First-principles data

Within MS2, Mo$_4$AlC$_2$As in P$\bar{6}$m2 (on the lattice of Nb4AlC2As) is found to have a density of states within about 0.2 eV of the Fermi energy of 0.673 states/eV per atom. Within DFT-PBEsol, Be2PN3 in Cmc21 is found to have a CBM effective mass of 0.56 m_0. Within PET-MAD-S 1.6 (machine-learned potential), Ga$_2$AlAsSb$_2$ in P3m1 is found to have an elastic stiffness constant C$_{44}$ of 29.21 GPa, a Voigt-Reuss-Hill Poisson ratio ν$_{VRH}$ of 0.255, a hardness (Vickers, empirical estimate) of 4.754 GPa, a polycrystalline longitudinal sound velocity of 4.396 km s⁻¹, an aggregate shear-wave velocity V$_S$ of 2.520 km s⁻¹ and a Debye temperature from elastic wave velocities of 277.6 K. Within DFT (LDA), CsCl-type RhIn (-1.6% biaxial strain in the (110) plane) is found to have a density of states within about 0.2 eV of the Fermi energy of 0.552 states/eV per atom, a mean magnitude of the group velocity on the Fermi surface of 4.241 10⁵ m/s, a strain energy of 7.092 meV per atom and an average in-plane normal stress (+ tensile, − compressive) of -4.801 GPa. GaTaSe4 in P2/c (on the lattice of InTaSe4) was studied in DFT-PBEsol, where its mean NN distance equals 2.463 angstrom and its Ga-site bond length averaged over the 6 nearest neighbours equals 2.726 angstrom. Within PET-OMat-S (machine-learned potential), LuTaN$_2$O in Pmc2$_1$ is found to have a Hill-averaged shear modulus G$_H$ of 83.54 GPa, a Young's modulus (Voigt–Reuss–Hill average) of 211.7 GPa, a Voigt-Reuss-Hill Poisson ratio ν$_{VRH}$ of 0.267, a polycrystalline longitudinal sound velocity of 4.993 km s⁻¹, an aggregate shear-wave velocity V$_S$ of 2.815 km s⁻¹ and a Debye temperature from elastic wave velocities of 400.7 K. SrMg$_2$As$_2$O$_8$ in R$\bar{3}$ was studied in AM05, where its harmonic mean of the directional hole effective masses equals 2.923 m_0. Within PET-OMAD-S (machine-learned potential), Pb$_4$MgTeSe$_4$ in I4/m is found to have a Hill-averaged shear modulus G$_H$ of 21.59 GPa, a Young's modulus (Voigt–Reuss–Hill average) of 55.88 GPa, an elastic stiffness constant C$_{11}$ of 98.35 GPa, an elastic stiffness constant C$_{12}$ of 25.44 GPa, an elastic stiffness constant C$_{13}$ of 10.70 GPa and an elastic stiffness constant C$_{33}$ of 116.9 GPa. Ca$_3$TaN$_3$ in Cmcm was studied in hybrid DFT (HSE06), where its computed E$_g$ equals 1.2 eV. BaSrMgB$_2$S$_6$ in Cm (+1% biaxial strain in the (100) plane) was studied in DFT (r2SCAN) (remark: without LO-TO splitting), where its maximum zone-center phonon frequency (no LO-TO splitting) equals 855 cm⁻¹. 1T-hafnium disulfide in P$\bar{3}$m1 (-4.5% uniaxial strain along [11-20]) was studied in rev-vdW-DF2 (remark: doubtful: two programs disagree under rev-vdW-DF2), where its computed E$_g$ equals 0.5 eV. As measured, unstrained HfS2 (P-3m1) has a band gap of 1.96 eV. Au$_2$In in Fd$\bar{3}$m was studied in MACE-MPA-0 (machine-learned potential) (remark: without LO-TO splitting), where its maximum zone-center phonon frequency (no LO-TO splitting) equals 187 cm⁻¹. NiAuIn4 in P4/mmm was studied in LAK (remark: doubtful: it includes the strain energy of another functional's geometry), where its formation energy equals -0.2 eV atom⁻¹. Within RPA@r²SCAN, w-boron nitride in P6$_3$mc is found to have a relative energy vs. the P63/mmc polymorph of 9.75 meV per atom. ScTaO$_4$ (scandium tantalate) in I$\bar{4}$m2 (-2.25% uniaxial strain along [001], other dimensions held) was studied in DFT-PBEsol, where its strain energy equals 4.414 meV per atom and its σ$_{uniaxial}$ (tensile > 0) equals -4.370 GPa. Within PBEsol+D3(BJ), GaS (gallium(II) sulfide) in P6$_3$/mmc is found to have a formation energy of -0.5 eV atom⁻¹. Experimentally, GaS (hexagonal, P63/mmc) has a formation enthalpy of -209.2 kJ/mol (298 K).